DFT results

Formula  Space group  System  Method  Al-N bond length (most elongated bond of this type) under a shear strain of 17.5% [Å]  Al-N bond length (most elongated bond of this type) under a shear strain of 21% [Å]  Al-N bond length (most elongated bond of this type) under a shear strain of 23.3% [Å]  Al-N bond length (most elongated bond of this type) under a shear strain of 24.5% [Å]  Al-N bond length (most elongated bond of this type) under a shear strain of 26.2% [Å]  Al-N bond length (most elongated bond of this type) under a shear strain of 28% [Å]
AlN  P6₃mc  ordered alloy formed by replacing 1 out of every 8 Al atoms with Zn, hexagonal wurtzite, P3m1-symmetric Al₇ZnN₈ cell with no net charge, shear deformation in the (101̄0)[1̄21̄0] system, otherwise stress-free  r²SCAN  1.930  1.938  1.942  1.943  1.939  1.923